Computed values

At the DFT (r2SCAN) level, HfZr2Pt4Ge2Si2 (space group Immm) shows a density of 12.21 g/cm³, a mean distance to the nearest neighbour of 2.578 Å, a lattice constant a of 4.038 Å, a lattice constant b of 6.806 Å, a lattice constant c of 13.29 Å and a mean distance from the Pt site to its 10 nearest neighbours of 2.731 Å.
At the AM05 level, Cs2KRhCl6 (space group Fm-3m) shows a calculated smallest direct gap of 1.555 eV.